First-principles data

compound	symmetry	method	remark	result
TiPtS2Se2	P-3m1	rev-vdW-DF2	-	N(E) within ~0.4 eV of EF 0.224 states/eV per atom
Si6SnGe5	P31m	PBE0	doubtful: it includes the strain energy of another functional's geometry	ΔE_mix vs. P-6m2 SiGe and P-6m2 SiSn 12.18 meV atom⁻¹